Computed values

According to r2SCAN meta-GGA, northupite (Na3Mg(CO3)2Cl) (at 300 kelvin) has a mode-heat-capacity-weighted average anharmonic linewidth as a percentage of frequency of 3.1. According to r2SCAN meta-GGA, Rb2LiCoH6 (P-3m1) (at 300 kelvin) has a mode-heat-capacity-weighted average anharmonic linewidth as a percentage of frequency of 2.9. At the r2SCAN meta-GGA level, Na2SrMg(PO4)2 (C2/c) (at 300 kelvin) shows a mode-heat-capacity-weighted average anharmonic linewidth as a percentage of frequency of 3.4.